Relaxed structures from a DFT study of SiHCl2 adsorbed on Si-terminated MnP-type RhSi(011) (axes b < a < c) precovered with 12.6 Si per nm²

They can include metastable forms and reference structures, such as a clean host or a free molecule. Learned potentials proposed many of the starting structures, and made any amorphous part.

A slab (Cl2HRh48Si69), relaxed in rev-vdW-DF2 with the first 48 atoms held:
120
Lattice="13.2151 0 0 -5.5688 11.9845 0 0 0 25" pbc="T T F"
Si 12.645 1.027 6
Si 5.431 1.414 6
Si 7.949 4.023 6
Si 0.735 4.41 6
Si 3.253 7.019 6
Si 9.255 7.406 6
Si -1.443 10.016 6
Si 4.559 10.403 6
Rh 10.353 0.718 6.726
Rh 1.421 2.201 6.726
Rh 5.657 3.714 6.726
Rh 9.94 5.197 6.726
Rh 0.961 6.71 6.726
Rh 5.244 8.194 6.726
Rh -3.735 9.707 6.726
Rh 0.548 11.19 6.726
Rh 3.475 0.243 6.992
Rh 7.711 1.756 6.992
Rh -1.221 3.239 6.992
Rh 3.015 4.752 6.992
Rh 7.298 6.235 6.992
Rh -1.681 7.748 6.992
Rh 2.602 9.231 6.992
Rh 6.838 10.744 6.992
Si 3.701 2.543 7.718
Si 9.702 2.93 7.718
Si -0.995 5.539 7.718
Si 5.006 5.926 7.718
Si 7.524 8.535 7.718
Si 0.31 8.922 7.718
Si 2.828 11.531 7.718
Si -4.386 11.918 7.718
Si 0.161 2.173 8.795
Si 6.162 2.559 8.795
Si 8.68 5.169 8.795
Si 1.466 5.556 8.795
Si 3.984 8.165 8.795
Si -3.23 8.552 8.795
Si -0.712 11.161 8.795
Si 5.289 11.548 8.795
Rh 6.848 0.35 9.521
Rh 11.084 1.863 9.521
Rh 2.152 3.346 9.521
Rh 6.388 4.859 9.521
Rh -2.544 6.343 9.521
Rh 1.692 7.856 9.521
Rh 5.975 9.339 9.521
Rh -3.004 10.852 9.521
Rh 4.216 1.411 9.774
Rh 8.453 2.934 9.824
Rh -0.472 4.406 9.802
Rh 3.764 5.914 9.815
Rh 8.056 7.399 9.793
Rh -0.948 8.904 9.789
Rh 3.343 10.388 9.766
Rh 7.586 11.928 9.755
Si 9.104 0.704 10.529
Si 1.925 1.103 10.481
Si 10.454 4.092 10.49
Si -0.28 6.713 10.524
Si 5.806 7.051 10.505
Si 8.245 9.712 10.463
Si 1.071 10.066 10.478
Si 4.446 3.683 10.553
Si 4.745 9.381 11.545
Si 5.619 0.408 11.576
Si 11.617 0.801 11.569
Si 0.954 3.399 11.603
Si 9.449 6.377 11.634
Si 2.241 6.766 11.576
Si -2.49 9.703 11.581
Si 6.947 3.825 11.669
Rh 3.288 0.055 12.221
Rh 6.767 10.613 12.221
Rh 7.621 1.559 12.392
Rh -1.362 3.061 12.367
Rh 2.924 4.554 12.44
Rh -1.762 7.547 12.418
Rh 2.485 9.097 12.355
Rh 7.164 6.127 12.458
Rh 4.487 7.068 12.547
Rh 8.743 8.562 12.536
Rh -0.23 10.083 12.465
Rh 0.685 1.123 12.621
Rh 9.211 4.07 12.565
Rh 0.286 5.571 12.606
Rh 4.105 11.551 12.633
Rh 4.981 2.593 12.687
Si 1.716 11.288 13.245
Si 2.66 2.306 13.34
Si -2.041 5.329 13.342
Si 0.562 7.937 13.319
Si 6.396 8.407 13.264
Si -4.158 10.859 13.266
Si 9.984 1.833 13.363
Si 5.222 4.867 13.358
Si -0.524 2.221 14.409
Si 1.925 5.503 14.417
Si 5.607 10.433 14.383
Si 3.069 7.706 14.472
Si -1.917 11.274 14.536
Si 6.58 1.416 14.55
Si 3.264 10.066 14.733
Si 7.383 11.904 14.847
Si 9.029 4.907 14.863
Si 7.611 6.808 14.888
Si -1.995 7.755 14.885
Si 4.201 1.523 14.99
Si -0.191 4.497 14.961
Si 5.192 6.492 15.043
Si 9.059 8.642 15.012
Si -0.332 9.528 15.027
Si 8.585 2.607 15.056
Si 1.404 11.157 15.805
Si -2.114 5.59 15.902
Si -3.947 10.825 15.868
Si 4.141 2.429 17.162
H 2.927 3.246 17.448
Cl 5.769 3.656 17.571
Cl 4.149 0.845 18.494

A slab (Cl2HRh48Si69), relaxed in rev-vdW-DF2 with the first 48 atoms held:
120
Lattice="13.2151 0 0 -5.5688 11.9845 0 0 0 25" pbc="T T F"
Si 12.645 1.027 6
Si 5.431 1.414 6
Si 7.949 4.023 6
Si 0.735 4.41 6
Si 3.253 7.019 6
Si 9.255 7.406 6
Si -1.443 10.016 6
Si 4.559 10.403 6
Rh 10.353 0.718 6.726
Rh 1.421 2.201 6.726
Rh 5.657 3.714 6.726
Rh 9.94 5.197 6.726
Rh 0.961 6.71 6.726
Rh 5.244 8.194 6.726
Rh -3.735 9.707 6.726
Rh 0.548 11.19 6.726
Rh 3.475 0.243 6.992
Rh 7.711 1.756 6.992
Rh -1.221 3.239 6.992
Rh 3.015 4.752 6.992
Rh 7.298 6.235 6.992
Rh -1.681 7.748 6.992
Rh 2.602 9.231 6.992
Rh 6.838 10.744 6.992
Si 3.701 2.543 7.718
Si 9.702 2.93 7.718
Si -0.995 5.539 7.718
Si 5.006 5.926 7.718
Si 7.524 8.535 7.718
Si 0.31 8.922 7.718
Si 2.828 11.531 7.718
Si -4.386 11.918 7.718
Si 0.161 2.173 8.795
Si 6.162 2.559 8.795
Si 8.68 5.169 8.795
Si 1.466 5.556 8.795
Si 3.984 8.165 8.795
Si -3.23 8.552 8.795
Si -0.712 11.161 8.795
Si 5.289 11.548 8.795
Rh 6.848 0.35 9.521
Rh 11.084 1.863 9.521
Rh 2.152 3.346 9.521
Rh 6.388 4.859 9.521
Rh -2.544 6.343 9.521
Rh 1.692 7.856 9.521
Rh 5.975 9.339 9.521
Rh -3.004 10.852 9.521
Rh 4.216 1.411 9.771
Rh 8.453 2.934 9.826
Rh -0.472 4.406 9.803
Rh 3.764 5.914 9.817
Rh 8.057 7.4 9.794
Rh -0.947 8.905 9.789
Rh 3.342 10.388 9.767
Rh 7.586 11.928 9.755
Si 9.104 0.703 10.531
Si 1.924 1.105 10.478
Si 10.456 4.091 10.492
Si -0.28 6.714 10.519
Si 5.807 7.051 10.503
Si 8.244 9.713 10.463
Si 1.07 10.066 10.48
Si 4.445 3.683 10.554
Si 4.745 9.383 11.546
Si 5.621 0.411 11.575
Si 11.619 0.803 11.571
Si 0.956 3.398 11.605
Si 9.45 6.377 11.634
Si 2.243 6.766 11.576
Si -2.491 9.702 11.579
Si 6.95 3.827 11.67
Rh 3.29 0.059 12.207
Rh 6.767 10.614 12.222
Rh 7.621 1.561 12.399
Rh -1.359 3.059 12.377
Rh 2.925 4.554 12.448
Rh -1.762 7.546 12.415
Rh 2.485 9.098 12.361
Rh 7.166 6.129 12.458
Rh 4.488 7.068 12.544
Rh 8.744 8.564 12.537
Rh -0.231 10.086 12.469
Rh 0.689 1.124 12.623
Rh 9.214 4.071 12.565
Rh 0.283 5.571 12.597
Rh 4.105 11.552 12.637
Rh 4.983 2.595 12.684
Si 1.717 11.288 13.249
Si 2.665 2.304 13.347
Si -2.039 5.328 13.347
Si 0.561 7.935 13.317
Si 6.397 8.408 13.265
Si -4.154 10.861 13.264
Si 9.985 1.833 13.365
Si 5.224 4.867 13.358
Si -0.504 2.224 14.413
Si 1.913 5.52 14.408
Si 5.613 10.438 14.386
Si 3.079 7.705 14.474
Si -1.897 11.249 14.505
Si 6.579 1.411 14.554
Si 3.271 10.065 14.739
Si 9.03 4.904 14.865
Si 7.615 6.806 14.889
Si -2.002 7.747 14.883
Si 7.393 11.907 14.858
Si 4.201 1.495 14.988
Si -0.188 4.501 14.966
Si 5.2 6.494 15.037
Si 9.057 8.641 15.013
Si -0.322 9.5 15.029
Si 8.585 2.603 15.058
Si 1.405 11.148 15.808
Si -2.115 5.588 15.909
Si -3.929 10.823 15.866
Si 4.184 2.223 17.223
Cl 5.562 3.738 17.573
Cl 2.293 2.94 17.689
H 4.484 1.137 18.197

A slab (Cl2HRh48Si69), relaxed in rev-vdW-DF2 with the first 48 atoms held:
120
Lattice="13.2151 0 0 -5.5688 11.9845 0 0 0 25" pbc="T T F"
Si 12.645 1.027 6
Si 5.431 1.414 6
Si 7.949 4.023 6
Si 0.735 4.41 6
Si 3.253 7.019 6
Si 9.255 7.406 6
Si -1.443 10.016 6
Si 4.559 10.403 6
Rh 10.353 0.718 6.726
Rh 1.421 2.201 6.726
Rh 5.657 3.714 6.726
Rh 9.94 5.197 6.726
Rh 0.961 6.71 6.726
Rh 5.244 8.194 6.726
Rh -3.735 9.707 6.726
Rh 0.548 11.19 6.726
Rh 3.475 0.243 6.992
Rh 7.711 1.756 6.992
Rh -1.221 3.239 6.992
Rh 3.015 4.752 6.992
Rh 7.298 6.235 6.992
Rh -1.681 7.748 6.992
Rh 2.602 9.231 6.992
Rh 6.838 10.744 6.992
Si 3.701 2.543 7.718
Si 9.702 2.93 7.718
Si -0.995 5.539 7.718
Si 5.006 5.926 7.718
Si 7.524 8.535 7.718
Si 0.31 8.922 7.718
Si 2.828 11.531 7.718
Si -4.386 11.918 7.718
Si 0.161 2.173 8.795
Si 6.162 2.559 8.795
Si 8.68 5.169 8.795
Si 1.466 5.556 8.795
Si 3.984 8.165 8.795
Si -3.23 8.552 8.795
Si -0.712 11.161 8.795
Si 5.289 11.548 8.795
Rh 6.848 0.35 9.521
Rh 11.084 1.863 9.521
Rh 2.152 3.346 9.521
Rh 6.388 4.859 9.521
Rh -2.544 6.343 9.521
Rh 1.692 7.856 9.521
Rh 5.975 9.339 9.521
Rh -3.004 10.852 9.521
Rh 4.217 1.411 9.775
Rh 8.452 2.932 9.827
Rh -0.472 4.405 9.802
Rh 3.763 5.913 9.815
Rh 8.056 7.4 9.793
Rh -0.948 8.905 9.788
Rh 3.343 10.389 9.766
Rh 7.586 11.928 9.755
Si 9.102 0.704 10.533
Si 1.925 1.103 10.482
Si 4.445 3.684 10.55
Si 10.455 4.091 10.491
Si -0.28 6.714 10.521
Si 5.805 7.051 10.505
Si 8.245 9.712 10.463
Si 1.071 10.067 10.478
Si 4.746 9.381 11.545
Si 5.623 0.409 11.578
Si 11.619 0.803 11.57
Si 0.954 3.398 11.603
Si 9.45 6.377 11.634
Si 2.243 6.765 11.575
Si -2.491 9.702 11.581
Si 6.948 3.824 11.67
Rh 3.29 0.052 12.218
Rh 6.768 10.613 12.22
Rh 7.622 1.562 12.412
Rh -1.361 3.06 12.374
Rh 2.924 4.554 12.441
Rh -1.762 7.547 12.417
Rh 2.487 9.095 12.351
Rh 7.165 6.125 12.457
Rh 8.742 8.562 12.537
Rh -0.229 10.082 12.465
Rh 0.687 1.123 12.624
Rh 9.213 4.071 12.565
Rh 0.285 5.572 12.599
Rh 4.49 7.067 12.553
Rh 4.106 11.552 12.635
Rh 4.98 2.593 12.675
Si 1.718 11.284 13.244
Si 2.663 2.306 13.335
Si -2.039 5.329 13.344
Si 0.562 7.936 13.316
Si 6.396 8.409 13.264
Si -4.158 10.859 13.268
Si 9.985 1.833 13.367
Si 5.223 4.864 13.355
Si -0.512 2.224 14.413
Si 1.917 5.508 14.412
Si 5.613 10.437 14.384
Si 3.07 7.704 14.472
Si -1.915 11.266 14.533
Si 6.577 1.407 14.569
Si 3.27 10.063 14.727
Si 9.03 4.912 14.86
Si 7.615 6.813 14.885
Si -1.995 7.753 14.884
Si 7.388 11.908 14.859
Si 4.198 1.514 14.984
Si -0.193 4.5 14.962
Si 5.197 6.489 15.043
Si 9.062 8.645 15.014
Si -0.328 9.523 15.027
Si 8.585 2.61 15.058
Si 1.413 11.148 15.8
Si -2.114 5.591 15.906
Si -3.941 10.826 15.876
Si 4.082 2.457 17.131
H 4.738 3.788 17.278
Cl 2.081 2.709 17.63
Cl 4.934 1.175 18.513

A slab (Cl2HRh48Si69), relaxed in rev-vdW-DF2 with the first 48 atoms held:
120
Lattice="13.2151 0 0 -5.5688 11.9845 0 0 0 25" pbc="T T F"
Si 12.645 1.027 6
Si 5.431 1.414 6
Si 7.949 4.023 6
Si 0.735 4.41 6
Si 3.253 7.019 6
Si 9.255 7.406 6
Si -1.443 10.016 6
Si 4.559 10.403 6
Rh 10.353 0.718 6.726
Rh 1.421 2.201 6.726
Rh 5.657 3.714 6.726
Rh 9.94 5.197 6.726
Rh 0.961 6.71 6.726
Rh 5.244 8.194 6.726
Rh -3.735 9.707 6.726
Rh 0.548 11.19 6.726
Rh 3.475 0.243 6.992
Rh 7.711 1.756 6.992
Rh -1.221 3.239 6.992
Rh 3.015 4.752 6.992
Rh 7.298 6.235 6.992
Rh -1.681 7.748 6.992
Rh 2.602 9.231 6.992
Rh 6.838 10.744 6.992
Si 3.701 2.543 7.718
Si 9.702 2.93 7.718
Si -0.995 5.539 7.718
Si 5.006 5.926 7.718
Si 7.524 8.535 7.718
Si 0.31 8.922 7.718
Si 2.828 11.531 7.718
Si -4.386 11.918 7.718
Si 0.161 2.173 8.795
Si 6.162 2.559 8.795
Si 8.68 5.169 8.795
Si 1.466 5.556 8.795
Si 3.984 8.165 8.795
Si -3.23 8.552 8.795
Si -0.712 11.161 8.795
Si 5.289 11.548 8.795
Rh 6.848 0.35 9.521
Rh 11.084 1.863 9.521
Rh 2.152 3.346 9.521
Rh 6.388 4.859 9.521
Rh -2.544 6.343 9.521
Rh 1.692 7.856 9.521
Rh 5.975 9.339 9.521
Rh -3.004 10.852 9.521
Rh 4.217 1.411 9.775
Rh 8.452 2.932 9.827
Rh -0.472 4.405 9.802
Rh 3.763 5.913 9.815
Rh 8.056 7.4 9.793
Rh -0.948 8.905 9.788
Rh 3.343 10.389 9.766
Rh 7.586 11.928 9.755
Si 9.102 0.704 10.533
Si 1.925 1.103 10.482
Si 4.445 3.684 10.55
Si 10.455 4.091 10.492
Si -0.28 6.714 10.52
Si 5.805 7.051 10.505
Si 8.245 9.712 10.462
Si 1.071 10.067 10.478
Si 4.746 9.381 11.545
Si 5.623 0.409 11.578
Si 11.619 0.803 11.57
Si 0.954 3.398 11.603
Si 9.449 6.377 11.634
Si 2.243 6.765 11.575
Si -2.491 9.702 11.581
Si 6.948 3.824 11.67
Rh 3.29 0.053 12.218
Rh 6.767 10.613 12.219
Rh 7.621 1.562 12.412
Rh -1.36 3.06 12.374
Rh 2.924 4.554 12.442
Rh -1.762 7.547 12.416
Rh 2.487 9.095 12.352
Rh 7.165 6.125 12.457
Rh 8.742 8.562 12.537
Rh -0.229 10.083 12.465
Rh 0.688 1.123 12.624
Rh 9.213 4.071 12.565
Rh 0.285 5.572 12.598
Rh 4.49 7.067 12.552
Rh 4.106 11.552 12.635
Rh 4.98 2.593 12.675
Si 1.718 11.285 13.245
Si 2.664 2.306 13.336
Si -2.039 5.329 13.344
Si 0.562 7.936 13.316
Si 6.397 8.41 13.264
Si -4.158 10.859 13.268
Si 9.985 1.833 13.367
Si 5.223 4.864 13.355
Si -0.511 2.224 14.414
Si 1.917 5.509 14.412
Si 5.614 10.437 14.384
Si 3.071 7.704 14.472
Si -1.914 11.265 14.531
Si 6.578 1.407 14.569
Si 3.27 10.063 14.728
Si 9.031 4.912 14.86
Si 7.615 6.813 14.884
Si -1.995 7.753 14.884
Si 7.389 11.908 14.86
Si 4.199 1.513 14.985
Si -0.192 4.5 14.962
Si 5.197 6.489 15.043
Si 9.062 8.645 15.013
Si -0.327 9.522 15.027
Si 8.585 2.61 15.059
Si 1.413 11.148 15.801
Si -2.114 5.592 15.906
Si -3.94 10.825 15.875
Si 4.075 2.454 17.132
H 4.716 3.793 17.277
Cl 2.071 2.686 17.628
Cl 4.938 1.184 18.518

A slab (Cl2HRh48Si69), relaxed in rev-vdW-DF2 with the first 48 atoms held:
120
Lattice="13.2151 0 0 -5.5688 11.9845 0 0 0 25" pbc="T T F"
Si 12.645 1.027 6
Si 5.431 1.414 6
Si 7.949 4.023 6
Si 0.735 4.41 6
Si 3.253 7.019 6
Si 9.255 7.406 6
Si -1.443 10.016 6
Si 4.559 10.403 6
Rh 10.353 0.718 6.726
Rh 1.421 2.201 6.726
Rh 5.657 3.714 6.726
Rh 9.94 5.197 6.726
Rh 0.961 6.71 6.726
Rh 5.244 8.194 6.726
Rh -3.735 9.707 6.726
Rh 0.548 11.19 6.726
Rh 3.475 0.243 6.992
Rh 7.711 1.756 6.992
Rh -1.221 3.239 6.992
Rh 3.015 4.752 6.992
Rh 7.298 6.235 6.992
Rh -1.681 7.748 6.992
Rh 2.602 9.231 6.992
Rh 6.838 10.744 6.992
Si 3.701 2.543 7.718
Si 9.702 2.93 7.718
Si -0.995 5.539 7.718
Si 5.006 5.926 7.718
Si 7.524 8.535 7.718
Si 0.31 8.922 7.718
Si 2.828 11.531 7.718
Si -4.386 11.918 7.718
Si 0.161 2.173 8.795
Si 6.162 2.559 8.795
Si 8.68 5.169 8.795
Si 1.466 5.556 8.795
Si 3.984 8.165 8.795
Si -3.23 8.552 8.795
Si -0.712 11.161 8.795
Si 5.289 11.548 8.795
Rh 6.848 0.35 9.521
Rh 11.084 1.863 9.521
Rh 2.152 3.346 9.521
Rh 6.388 4.859 9.521
Rh -2.544 6.343 9.521
Rh 1.692 7.856 9.521
Rh 5.975 9.339 9.521
Rh -3.004 10.852 9.521
Rh 4.216 1.411 9.774
Rh 8.453 2.934 9.824
Rh -0.472 4.406 9.802
Rh 3.763 5.914 9.815
Rh 8.056 7.399 9.793
Rh -0.948 8.904 9.789
Rh 3.343 10.388 9.766
Rh 7.586 11.928 9.755
Si 9.104 0.704 10.529
Si 1.925 1.103 10.481
Si 10.454 4.092 10.491
Si -0.28 6.713 10.524
Si 5.806 7.051 10.505
Si 8.245 9.712 10.462
Si 1.071 10.066 10.478
Si 4.446 3.683 10.553
Si 4.745 9.381 11.545
Si 5.618 0.407 11.576
Si 11.618 0.801 11.569
Si 0.954 3.399 11.603
Si 9.449 6.377 11.634
Si 2.241 6.766 11.576
Si -2.49 9.703 11.581
Si 6.947 3.825 11.669
Rh 3.288 0.055 12.222
Rh 6.767 10.612 12.22
Rh 7.621 1.558 12.391
Rh -1.362 3.061 12.368
Rh 2.924 4.553 12.439
Rh -1.762 7.547 12.417
Rh 2.485 9.097 12.355
Rh 7.164 6.126 12.458
Rh 4.487 7.067 12.547
Rh 8.743 8.562 12.536
Rh -0.23 10.083 12.465
Rh 0.685 1.123 12.62
Rh 9.211 4.07 12.565
Rh 0.286 5.571 12.606
Rh 4.105 11.551 12.633
Rh 4.981 2.592 12.686
Si 1.716 11.288 13.245
Si 2.66 2.307 13.34
Si -2.041 5.329 13.342
Si 0.561 7.937 13.319
Si 6.396 8.407 13.264
Si -4.158 10.858 13.265
Si 9.984 1.832 13.363
Si 5.222 4.867 13.358
Si -0.523 2.22 14.409
Si 1.927 5.502 14.416
Si 5.607 10.433 14.383
Si 6.58 1.417 14.549
Si 3.069 7.705 14.472
Si -1.917 11.275 14.537
Si 3.264 10.065 14.733
Si 7.383 11.903 14.848
Si 9.029 4.91 14.863
Si 7.611 6.811 14.888
Si -1.991 7.755 14.885
Si 4.201 1.525 14.989
Si -0.191 4.497 14.96
Si 5.193 6.492 15.043
Si 9.063 8.642 15.011
Si -0.33 9.53 15.028
Si 8.585 2.608 15.054
Si 1.406 11.159 15.805
Si -2.113 5.59 15.902
Si -3.947 10.825 15.867
Si 4.144 2.439 17.158
H 2.934 3.262 17.443
Cl 5.778 3.658 17.565
Cl 4.147 0.856 18.492
